First-principles data

[r2SCAN] SrLaAlSiO₆ (100) surface (F-43m, No. 216) (remark: may be polar): surface energy = 1.72 J m⁻²
[r²SCANh] BiSbO₃ (P2₁/c, No. 14): cell volume per atom = 16.9 Å³/atom
[r²SCAN+rVV10] Mg₂CdTe₃ (P4₂/mmc, No. 131): magnetization M = 0.00 μB/atom
[r2SCAN] Ti₂TaC₃ (Immm, No. 71): shear modulus = 219 GPa, Young's modulus = 524 GPa